First-principles data

Eu$_{2}$STe (space group P4/mmm), uniaxial strain ∥ [100]: +2% by r2SCAN meta-GGA => mean Fermi speed 0.422 10⁵ m/s, spin polarization around the Fermi energy 99.24 %, largest single-site spin moment (m$_{max}$) 6.554 μB, strain energy per atom 2.289 meV atom⁻¹, tension-positive uniaxial stress 1.254 GPa
wurtzite GaP by GLLB-SC => electron band mass 0.19 m_0; vs observed: GaP (F-43m): electron mass 0.25 m_e (n-type, cyclotron mass, B along [100], pulsed-field cyclotron resonance)
intermetallic Hf$_{3}$Rh$_{2}$PdAl$_{3}$ (space group P-62m), biaxial ε$_{∥}$ = -2%, (0001) plane by r2SCAN meta-GGA => cell length a 6.987 angstrom, unit-cell edge length c 3.556 angstrom, D$_{calc}$ 10.26 g cm⁻³, average nearest-neighbor distance 2.628 angstrom, minimum distance from Pd to its nearest neighbors 2.525 angstrom, maximum distance from Pd to its first-shell neighbors 2.525 angstrom
intermetallic Ag$_{3}$Pd$_{5}$ (space group Imm2) by HSE06 hybrid DFT => calculated bandgap 0.0 eV
MoCl6 (space group P-31m), at 2 GPa by TASK => electron band mass 1.01 m_0
intermetallic Rh$_{4}$CuAl$_{5}$ (space group P4/mmm), biaxial ε$_{∥}$ = -2.4%, (001) plane by r2SCAN meta-GGA => strain perpendicular to the (001) plane 2.415 %
GaAlBSb$_{3}$ (space group Cc), ordered P1 structure with 71% unlike-atom pairs by GW (G0W0 from r2SCAN) => calculated bandgap 1.1 eV
CrCo2NiN (space group P4/mmm) by SevenNet-l3i5 (machine-learned potential) => second-order elastic constant C$_{44}$ 34.51 GPa, ν (Hill average) 0.378, polycrystalline longitudinal sound velocity 5.786 km/s, transverse sound velocity v$_{t}$ of the polycrystalline aggregate 2.566 km/s, elastic Debye temperature θ$_{D}$ 396.8 K
intermetallic MoCo$_{5}$ (space group Cmmm) by r2SCAN meta-GGA => density of states within about 0.2 eV of the Fermi energy 0.923 states/eV per atom, spin polarization around the Fermi energy -30.66 %, G$_{VRH}$ 102.5 GPa, VRH Young's modulus 264.3 GPa, largest single-site spin moment (m$_{max}$) 1.762 μB, ν (Hill average) 0.289
SbTe$_{3}$ (space group Cmcm) by r2SCAN+rVV10 => mean atomic volume 32 A^3/atom
scandium zirconium oxide (Sc$_{2}$ZrO) (space group P6$_{3}$/mmc) by GGA-PBEsol => density of states within about 0.2 eV of the Fermi energy 0.774 states/eV per atom
alpha-MoB$_{2}$, biaxial ε$_{∥}$ = +1.5%, (11-20) plane by WC => calculated bandgap 0.0 eV; vs observed: unstrained MoB2 (hexagonal, P6/mmm): band gap 0 eV (metallic, no gap)
Cd2ZnC10N4O8H14Cl4 (space group P-1) by PBEsol+U (remark: doubtful) => electron band mass 6.36 m_0
Mn3FeCoGe3 (space group P6322) by GGA-PBEsol => formation energy from the elements -0.1 eV atom⁻¹
manganese iron selenide (MnFeSe$_{2}$) (space group P-4m2) by HSE06+D3(BJ) => calculated bandgap 0.0 eV
barium tin oxide (Ba$_{6}$SnO$_{8}$) (space group Fm-3m) by GGA-PBEsol => B$_{0}$ 79 GPa